intermetallic HfZrGa in Ima2 by PBEsol => formation enthalpy -0.5 eV per atom